Calculated properties

HSE06 predicts that substitutional Cl_N in the a-HfO$_2$-based stack between TiN(001) electrodes, O excess 5.2 nm⁻² (site in the electrode's interface layer (interface 1), CN(Hf) = 1, CN(Ti) = 5, 8.6×10¹³ cm⁻²) (remark: one site in one model; includes another atom's leaving its site; another form of the defect shifts it differently; only its sign was checked against measurements) has an electron injection barrier shift (positive = EWF increase) of -0.36 eV.

DD-r2SCAN predicts that the point defect S$_{\mathrm{Si}}$ in diamond cubic Si in Fd$\bar{3}$m (total magnetic moment 1 μB for q = +1 and 0 μB for q = 0) (remark: from an extrapolated curve; such barriers missed their lab check, and real ones can be far lower) has an electron capture barrier E$_b$ (classical, CCD, initial charge state q = +1) of 1.34 eV.

r2SCAN molecular dynamics predicts that a recoil event initiated on the nitrogen sublattice of hexagonal AlN in P6$_3$mc (wurtzite, PKA bonded to 4 Al, 192-atom supercell at 0 K, recoil direction [-1 0.57 0.43 0.55], 33° from the direction to a bonded neighbor, impact parameter 1.0 Å with the Al atom 1.6 Å ahead, single trajectory at a PKA energy of 20.6 eV) has a potential energy increase ΔU with respect to the ideal lattice after 292.05 fs of 12.79 eV.

r2SCAN+rVV10 gives antipolar orthorhombic (Pbca) Hf$_{0.5}$Zr$_{0.5}$O$_2$ doped with 12.5 cat.% Si (unstressed, disorder represented by a single Hf$_{14}$Zr$_{14}$Si$_4$O$_{64}$ quasirandom cell) an effective number of nearest neighbors of O of 2.8 and an average bond distance of O to its bonded neighbors of 2.023 Å.

ωB97M-V/C-PCM//B3LYP-D4 gives the aqueous oxidation of the Si-C bond of Si(OH)3-CH2SiH3 (a cluster model of SiC or SiCO) by H2SO5 (3 additional explicit water molecules, 1 M preassociated etchant, stepwise oxidation) (remark: this method missed its lab check; probably too high, as this functional overestimates saddles with a long O-O bond) a Gibbs energy of activation at 25 °C taken as the largest increase from the reactants or any preceding minimum of 147.9 kJ/mol and a log10 of the per-bond transition state theory rate in s⁻¹ at 25 °C with 1 M preformed etchant complex of -13.1.

optB88-vdW//rev-vdW-DF2 predicts that a layer of adsorbed cyclopentadienyl (Cp) on the Si-terminated (110) surface of Mo$_3$Si (1.35 nm² surface supercell) (remark: not checked against measurements) has an adsorbate formation energy averaged over the layer, 0.7 nm⁻², with chemical potentials set by CH$_4$(g) and H$_2$(g) of 5.13 eV, an adsorbate formation energy averaged over the layer, 1.5 nm⁻², with chemical potentials set by CH$_4$(g) and H$_2$(g) of 5.14 eV, an adsorbate formation energy averaged over the layer, 2.2 nm⁻², with chemical potentials set by CH$_4$(g) and H$_2$(g) of 5.18 eV, an adsorbate formation energy averaged over the layer, 3.0 nm⁻², with chemical potentials set by CH$_4$(g) and H$_2$(g) of 5.15 eV, an adsorbate formation energy averaged over the layer, 3.7 nm⁻², with chemical potentials set by CH$_4$(g) and H$_2$(g) of 5.46 eV and an adsorbate formation energy averaged over the layer, 4.4 nm⁻², with chemical potentials set by CH$_4$(g) and H$_2$(g) of 5.65 eV.

B2GP-PLYP-D3(BJ)//ωB97X-D3(BJ) predicts that the gas-phase dissociative electron attachment e⁻ + PHMe → PH + CH3⁻ (remark: not checked against measurements) has a 0 K thermochemical threshold energy of 2.83 eV.

r2SCAN gives a Ga atom (bonded to 4 O; 3.37 Å from the defect) at interstitial H (charge -1; as H on metal; nearest metals Zn at 1.6 Å, Zn at 2.7 Å, Zn at 2.8 Å, Zn at 3.0 Å and Zn at 3.2 Å) in a-Ga-Zn-O (cation ratio Ga:Zn = 1:5) (remark: such values missed their lab check; a learned potential made the glass; usually not the lowest form at this charge; includes a lasting rearrangement of the glass) a gallium-71 quadrupolar coupling C_Q of 15.5 MHz and an EFG asymmetry parameter η of 0.53.

r2SCAN+rVV10 gives zincblende GaN with 16.7% Gd cation substitution (unstressed, disorder represented by a single Ga$_{40}$Gd$_8$N$_{48}$ quasirandom cell) a mean atomic charge of Ga from Bader analysis of 1.62 e, a mean atomic charge of Gd from Bader analysis of 1.87 e and a mean atomic charge of N from Bader analysis of -1.67 e.

HSE06 gives the N_O defect in a-In-Ga-Zn-O with a cation ratio of In:Ga:Zn = 3:1:1 (at an O site with original In–O bond lengths of 2.06, 2.06 and 2.17 Å) (remark: a learned potential made the glass; not checked against measurements, and a related check on crystals missed; a single hole may be bound too weakly; one site in one model) a transition level ε(0/+1) measured down from the CBM of 0.57 eV, a transition level ε(−1/0) measured down from the CBM of 0.46 eV, a transition level ε(0/+1) measured from the VBM of 1.65 eV and a transition level ε(−1/0) measured from the VBM of 1.75 eV.

r2SCAN gives a Zn atom (bonded to 4 O; 3.49 Å from the defect) at an O vacancy holding two H (charge 0; as two H on metals; the missing O was bonded to 2 Ga and 1 Zn; nearest metals Ga at 1.9 Å, Zn at 2.1 Å, Ga at 2.5 Å, Ga at 3.1 Å and Zn at 3.4 Å) in InGaZnO$_4$ (amorphous) (remark: not checked against measurements; a learned potential made the glass; with the core hole its sign may differ) a ΔE$_B$(Zn 1s, initial state) with respect to the pristine-film Zn average of 0.17 eV and a Zn 1s binding energy shift in the initial-state approximation, relative to the same atom without the defect of 0.16 eV.

PBEsol on r2SCAN geometries gives substitutional Rh on the W site in amorphous WN (site average) (remark: not checked against measurements; a learned potential made the glass; some hops differ from the host atom's; sites were chosen for an easy hop of the host's atom) a vacancy binding energy, E$_b$, with a neighbouring W vacancy (positive if attractive) of -0.22 eV.

rev-vdW-DF2 predicts that the surface reaction SiH$_2$OC(CH$_3$)(CHC(CH$_3$)(O))(ads) → acac(ads) + SiH$_2$(ads) on NiSi$_2$(111) with Si termination (acac: acetylacetonate) has a length of the breaking O-Si bond in the transition state of 2.66 Å, an absolute value of the transition-state imaginary frequency, frozen slab of 40 cm^-1, a net charge on the adsorbate at the saddle point (Bader partitioning) of -0.54 e and a ΔE$_{ZPE}$‡ for the forward reaction of -0.06 eV.

DLPNO-CCSD(T)/CBS//B3LYP-D4 plus ωB97M-V/SMD solvation predicts that the aq. reaction producing Si(ONH$_2$)(OSiH$_3$)$_3$ + H$_2$O from NH$_2$OH + Si(OH)(OSiH$_3$)$_3$ (un-ionized molecules at 1 M in pure water, without explicit solvation) (remark: checked against only a few measurements) has a Gibbs free energy of reaction at 25 °C of 11.0 kJ/mol.

r2SCAN predicts that vanadium at the coincidence-lattice interface of copper (111) with the (0001) face of β-phase Si$_3$N$_4$ (solute on the most compressed Cu site, one per 0.50 nm², 9:1 cell match, 0° rotation, Si$_3$N$_4$ strain -0.3% and -0.3%) (remark: not checked against measurements; an idealized interface, with no sites tried inside the Si3N4) has an E$_{seg}$ vs. substitutional solute in bulk Cu (E$_{seg}$ < 0: segregation favored) of 0.08 eV.

optB86b-vdW on r2SCAN geometries predicts that dissolved Li in ZrN in Fm-3m (rich limits set by the pure elements or spontaneous vacancies, ignoring other compounds) (remark: not checked against measurements) has a Q$_{int}$ (equilibrium, Zr-rich, from the most stable site) of 4.46 eV and a Q$_{int}$ (equilibrium, N-rich, from the most stable site) of 7.28 eV.

ωB97M-V//ωB97X-D3(BJ) gives dissociative electron attachment to gas-phase TiOBr yielding Br⁻ and TiO (remark: not checked against measurements) a 0 K thermochemical threshold energy of 0.78 eV.

r2SCAN+rVV10 gives (Ca, O)-codoped rock-salt AlN with 4.17% of the cations replaced by Ca and 4.17% of the anions by O (unstressed, disorder represented by a single Al$_{46}$Ca$_2$N$_{46}$O$_2$ quasirandom cell) an effective number of nearest neighbors of Al of 5.9, an average bond distance of Al to its bonded neighbors of 2.025 Å, an effective number of nearest neighbors of Ca of 6.0, an average bond distance of Ca to its bonded neighbors of 2.199 Å, an effective number of nearest neighbors of O of 5.3 and an average bond distance of O to its bonded neighbors of 2.064 Å.

harmonic transition-state theory on RPBE//rev-vdW-DF2 gives the splitting of SiCl$_2$CH$_3$* into CH$_3$* and SiCl$_2$* on the tetragonal WSi$_2$(112) surface with silicon as the outermost layer (remark: only an estimate, as no saddle converged) a log10 k$_{fwd}$ (s⁻¹) at 200 °C of -1.8, a log10 k$_{fwd}$ (s⁻¹) at 300 °C of 0.6, a log10 k$_{fwd}$ (s⁻¹) at 400 °C of 2.3 and a log10 of the reverse rate coefficient in s⁻¹ per surface site at 300 °C, for unit coverages of the reacting species of 0.5.

transition-state theory on rev-vdW-DF2 with r2SCAN+rVV10's prefactor predicts that a single Cu adatom on bare rutile TiO2(110) (remark: the same calculation in r2SCAN+rVV10 missed its lab check on barriers; depends on the slab's thickness) has a hopping rate per path in the second easiest direction at 25 °C of 3.6e-08 s⁻¹, a hopping rate per path in the second easiest direction at 100 °C of 0.00042 s⁻¹, a hopping rate per path in the second easiest direction at 250 °C of 18 s⁻¹ and a hopping rate per path in the second easiest direction at 400 °C of 6900 s⁻¹.

HSE06 on r2SCAN geometries predicts that an O atom (neighbours Ga at 1.79 Å (which has 3 O), Zn at 1.89 Å (4 O), Zn at 1.91 Å (5 O); 2.78 Å from the defect) at an O vacancy (charge +1; the missing O was bonded to 2 Ga and 1 Zn; nearest metals Ga at 1.7 Å, Ga at 1.9 Å, Zn at 2.6 Å, Zn at 2.8 Å and Ga at 3.3 Å) in amorphous Ga-Zn oxide (Ga:Zn = 1:1) (remark: not checked against measurements; a learned potential made the glass; it may ionize in a larger cell; this form is never the stable one in HSE06) has a ¹⁷O isotropic hyperfine coupling constant of -44.7 MHz, a principal value of A(¹⁷O) with the smallest magnitude of -35.0 MHz, a ¹⁷O hyperfine principal value (intermediate in magnitude) of -35.5 MHz and a largest-magnitude principal value of the ¹⁷O hyperfine tensor of -63.7 MHz.

r2SCAN predicts that the (N$_{\mathrm{C}}$ + O$_{\mathrm{i}}$) complex in 4H-SiC (4H structure, charge state -1, at the carbon site coordinated by 4 silicon atoms at 1.89 Å) has a Q_C (Bader, single atom at r = 3.6 Å from the defect centre) of -2.69 e, a ⟨q$_{Bader}$⟩ over 2 Si atoms at 3.7 Å from the defect centre of 2.71 e, a Q_C (Bader, single atom at r = 3.8 Å from the defect centre) of -2.75 e, a ⟨q$_{Bader}$⟩ over 2 Si atoms at 4.2 Å from the defect centre of 2.75 e and a Q_C (Bader, single atom at r = 4.6 Å from the defect centre) of -2.71 e.

r2SCAN+rVV10 predicts that tricarbonyl(cycloheptatriene)molybdenum adsorbed on a full inhibitor layer of bis(dimethylamino)dimethylsilane (bound by SiMe2(NMe2)2 → SiC4H12N* + C2H6N*; 1.3 per nm²), less one molecule per cell, on bare W(110) (1.48 nm² cell) (remark: the adsorbed molecule has taken so much charge that it has all but reacted) has a nearest-neighbour distance from the molecule's Mo to surface W of 2.60 Å, a nearest-neighbour distance from the molecule's C to surface W of 2.07 Å, a Δz of the precursor's Mo from the undisturbed layer's top heavy atom, positive above it of -1.4 Å and a sum of the Bader net atomic charges over the adsorbed molecule of -3.29 e.

RPBE gives atomic Cl adsorbed on Pt(111), with a quarter layer of O in fcc hollows (2×2) (coverage of 0.94 nm⁻²) a shortest bond from adsorbate Cl to surface Pt of 2.33 Å.

RPBE on rescaled PBEsol geometries gives a surface step running in the [011] direction on the (100) facet with aluminum termination of cubic RuAl in Pm$\bar{3}$m (from the stepped (6 $\bar{1}$ 1) surface with 12.6 Å wide terraces, stoichiometric unreconstructed steps one layer high, edge termination most favoured by PBEsol at the middle of the chemical potential range, with 6-coordinate Al as its most undercoordinated atom) (remark: such dipoles came out smaller than the few measured ones) a dipole moment per step-edge period μ$_{step}$ (positive for a work function decrease) of -0.742 D.

ωB97M-V//ωB97X-D3(BJ) predicts that gaseous Fe(allyl)⁻ (anion of: (allyl)iron) has a GS spin multiplicity of 5.

harmonic transition-state theory on rev-vdW-DF2 predicts that SiBrCH$_3$* → CH$_3$* + SiBr* on the Si-terminated TiSi(210) surface (b < c < a) (remark: this method missed its lab check on barriers) has a log10 k$_{fwd}$ (s⁻¹) at 200 °C of 0.8, a log10 k$_{fwd}$ (s⁻¹) at 300 °C of 3.0, a log10 k$_{fwd}$ (s⁻¹) at 400 °C of 4.5 and a log10 of the reverse rate coefficient in s⁻¹ per surface site at 300 °C, for unit coverages of the reacting species of 9.0.

transition-state theory on CCSD(T)//PBE0-D3(BJ) with Lindemann falloff gives the gas-phase reaction SiCl3N(CH3)2 → CH3NCH2 + SiHCl3 (remark: the same calculation in ωB97M-V missed its lab check on main-group rates) a lg(k/s⁻¹) at 300 °C in 100 Pa of N$_2$ of -16.5.

ωB97M-V/SMD//B3LYP-D4 with 12 explicit outer waters predicts that the substitution of HF for H$_2$O in aqueous [ZrF(OH)(H$_2$O)$_6$]²⁺ to form [ZrF$_2$(H$_2$O)$_6$]²⁺ (remark: not checked against measurements, and ωB97M-V/SMD's mean absolute error on binding constants is 1.8 log units) has a logarithmic equilibrium constant log K at 25 °C of 8.6 and a standard free energy of reaction (ΔG°_r, 25 °C) of -49.0 kJ/mol.

rev-vdW-DF2 predicts that HCl adsorbed on Al/Ni-terminated NiAl(110) precovered with 8.5 Cl per nm² (0.94 nm² cell) (remark: this method missed its lab check on clean surfaces) has a ΔE$_{ads}$ (negative for stable adsorption) of -0.14 eV and an adsorption energy relative to that on the clean surface (positive = destabilized) of 0.09 eV.

scalar-relativistic Hartree-Fock gives an isolated neutral Pd–In atom pair (lowest state found, E(AB) − E(A) − E(B)) (remark: not checked against measurements) a two-body interaction energy at 0.35 Å separation of 8726.4 eV, a two-body interaction energy at 0.4 Å separation of 6009.1 eV, a two-body interaction energy at 0.45 Å separation of 4333.8 eV, a two-body interaction energy at 0.5 Å separation of 3221.9 eV, a two-body interaction energy at 0.6 Å separation of 1843.5 eV and a two-body interaction energy at 0.7 Å separation of 1054.1 eV.

r2SCAN gives Ge on Ga's site next to interstitial O in β-Ga2O3 in C2/m (charge -1, on the Ga site with 4 O at 1.84 to 1.87 Å, atom: Ge with 5 O at 1.81 to 1.87 Å, part of the defect) a ground-state Bader charge of Ge of 2.48 e.